## (0001) surface of α-quartz (SiO2) with 9.7 geminal silanol groups per nm², N atom (in C12H33N4Zr; bonded to H, 2 C and Zr; donating an H bond to O) of reacted Zr(NEtMe)4 (turned into C12H33N4Zr (with H from the slab, on O)), 0.70 nm⁻² coverage
PBEsol ΔSCF on r²SCAN+rVV10 geometries results
remark: not checked against measurements; other products may be lower
N 1s binding energy minus that of N bonded to 2 C and Zr in gas-phase Zr(NEtMe)4: 2.48 eV